{"compound": "Mn2CuAuIn8", "space_group": "P422", "method": "DFT-PBEsol", "remark": "not the ground state", "theoretical energy band gap [eV]": 0.00}